Computed values

* CuIn2S4 in Fd-3m, no. 227: DFT-LDA formation energy -0.6 eV/atom